Calculated properties

crystal	symmetry	case	method	remark	result
cuprite red copper oxide	-	Mg_Cu–H_i center	hybrid DFT (HSE06)	the host may rearrange around Mg_Cu–H_i(+1)	binding energy (Mg_Cu^• + H_i^× ⇌ (Mg_Cu-H_i)^•, positive means attraction) 0.70 eV
CsBC3ClF9	P213	neutral Vac_Cl center, Cl-rich	DFT (r2SCAN)	-	ΔE_f without atomic relaxation 3.73 eV; change in net magnetic moment 1 μB
CCPSe	C2	(001)-oriented surface, outermost layer 3 Se, subsurface P	r²SCAN+rVV10	-	E_cleav 18.8 meV/Å²; mean in-plane tensile surface stress 0.0 N/m
Mg3Rb4H10	Cmce	Sc_Mg center, site 8f at 0 0.12 0.84, in equilibrium with the phases into which the crystal would decompose	r²SCAN with HSE06 band edges	-	charge-state +1 formation energy (E_F at the VB maximum) -1.56 eV; charge-state 0 formation energy (E_F at the VB maximum) 1.30 eV; charge-state -1 formation energy (E_F at the VB maximum) 5.49 eV; charge-state -2 formation energy (E_F at the VB maximum) 10.39 eV
cubic BAs	F-43m	Si on B's site next to Si on B's site	DFT (r2SCAN)	-	E_rel (lowest found at r = 4.78 Å, q = +2, zero at the nearest pair) -0.14 eV
kyawthuite (bismuth antimonate)	-	O_i center, in the growth that favours it most	r²SCAN with HSE06 band edges	-	charge-state -2 formation energy (E_F at the VB maximum) 8.91 eV
Pb0.733Zn0.267Te	Fm-3m	random substitutional alloy	hybrid DFT (HSE06)	The cell didn't keep the structure that is given, since its atoms moved up to 1.1 Å from their sites, so its values are those of a distorted form	calculated VBM–CBM gap 1.1 eV
Sr2Si5N8	Pmn21	neutral Sr vacancy, site 2a at 0 0.13 0.37, Sr-rich	DFT (r2SCAN)	-	ΔE_f without atomic relaxation 7.38 eV
PdAg2P2O7	C2/c	(20-1)-oriented surface, outermost layer a half-occupied layer of PdO2, subsurface O, from the bulk band edges	hybrid DFT (HSE06)	-	VBM depth below vacuum 8.1 eV
Bi2Si2O7	C2/m	P_Si center	r²SCAN with HSE06 band edges	further charges may be stable	ε(+/0) − E_v 2.73 eV; E_c − ε(+/0) 0.75 eV
BaTiO3	Amm2	C on O's site, site 4e at 0.5 0.24 0.27	r²SCAN with HSE06 band edges	By its imaginary polar vibration the perfect crystal would distort at 0 K, and these numbers are for the undistorted form	zero-phonon transition energy for hole capture by the q = -2 defect 2.58 eV; reorganisation energy λ for hole capture by a centre of charge -2 0.80 eV; mean phonon energy of the q → q + 1 hole-capture transition with q = -2 64 meV; lower bound to the Huang-Rhys S factor for hole capture at a centre in charge state -2 12.5; classical activation energy for non-radiative capture of a hole by the defect with charge -2 1.00 eV; photoluminescence peak energy for radiative recombination of a valence-band hole with the defect in charge state -2 1.79 eV
W0.5Cr0.5	Im-3m	random substitutional alloy	DFT (r2SCAN)	-	formation energy from the elements 0.2 eV per atom